| Crystal | Space group | Case | Functional | Remark | Result |
|---|---|---|---|---|---|
| tungsten disilicide (WSi2) | I4/mmm, #139 | vacancy-mediated migration of Ga, on Si's site, paired with a vacancy of Si, rich limits set by the pure elements or spontaneous vacancies, ignoring other compounds | RPBE on r²SCAN geometries | the same calculation in r2SCAN missed its lab check; may not be converged with the cell's size; diffusion in real samples may be far faster | W-rich activation energy for diffusion via equilibrium vacancies 2.12 eV; Si-rich activation energy for diffusion via equilibrium vacancies 2.57 eV |
| dissociation of adsorbed AlH(CH3)2 into adsorbed AlH(CH3) and CH3 on mixed Al/Ir-terminated IrAl(110) precovered with 3.9 aluminum atoms per nm² | - | 1.02 nm² cell | RPBE//rev-vdW-DF2 | the saddle is mainly another motion than the bond's breaking | apparent activation barrier, referenced to the gas-phase reactant -0.67 eV |
| amorphous Ga-Zn oxide (Ga:Zn = 2:1) | - | Zn atom (with a share of the trapped electrons; neighbours O at 1.99 and 2.04 Å; nearest metal Zn at 2.38 Å; 2.75 Å from the defect) at interstitial H (charge -1; as a hydroxyl; nearest metals Ga at 2.4 Å, Zn at 2.6 Å, Zn at 2.7 Å, Zn at 3.1 Å and Ga at 3.2 Å) | HSE06 ΔSCF on r²SCAN geometries | not checked against measurements; a learned potential made the glass; metals trap two of the electrons; without the cell's charged background, about 0.2 eV higher per unit of positive charge | EB(Zn 2p) − ⟨EB(Zn 2p, defect-free film)⟩ -0.02 eV |
| titanium mononitride (TiN) | Fm-3m, #225 | in shear on (111) along [11-2], other stresses relaxed | r²SCAN | past the first instability in r2SCAN | true shear stress τ at γ = 17.5% 34.1 GPa; true shear stress τ at γ = 21% 38.7 GPa; true shear stress τ at γ = 24.5% 42.2 GPa; true shear stress τ at γ = 28% 44.5 GPa; true shear stress τ at γ = 31.5% 46.4 GPa; true shear stress τ at γ = 35% 47.9 GPa |
| CH3OH* dissociation into CH3O* + H* on the Ir(111) surface at an acac coverage of 3.1 nm⁻² | - | 1.61 nm² cell, acac: acetylacetonate | harmonic transition-state theory on optB88-vdW//rev-vdW-DF2 | the same calculation in rev-vdW-DF2 missed its lab check on clean surfaces' barriers; the layer has a lower arrangement that the search missed; the layer rearranges into a higher form than its reference, and a lower one may exist; the search may have missed a lower arrangement of the layer | log10 of the forward rate constant in s⁻¹ at 200 °C 3.0; log10 of the forward rate constant in s⁻¹ at 300 °C 4.5; log10 of the forward rate constant in s⁻¹ at 400 °C 5.5; log10(sr) at 300 °C, with sr the reactive sticking coefficient without blocking by the layer -7.1 |
| oxidative addition reaction RhCl(PF3) + CH3OH → RhH(CH3O)Cl(PF3) in the gas phase | - | - | ωB97X-D3(BJ) | - | Hirshfeld (stockholder) charge of rhodium in the product 0.39 e |
| a 6-atom In cluster on α-cristobalite SiO2(101) with 2.4 OSiMe3 and 2.4 OH per nm² | - | unreacted with the surface | rev-vdW-DF2 | the same calculation in r2SCAN+rVV10 missed its lab check; may include a change of the surface itself | E_upright/heaped − E_flat -0.45 eV |
| HZO (HfZrO4) | Pc, #7 | Mg_Hf–La_Hf center, polar orthorhombic phase, Hf and Zr in alternate (001) planes, charge 0, spin 1/2, about C1 symmetry, nucleus: La with 8 O at 2.20 to 2.98 Å, part of the defect, 4.46 Å from the atom with the most spin | DD-PBE0 on HSE06 geometries | a lower, rearranged state exists; the isotropic part lacks core polarization | isotropic part of the ¹³⁹La hyperfine tensor 0.23 MHz; lanthanum-139 axial hyperfine parameter b (with A∥ = a + 2b) 0.50 MHz |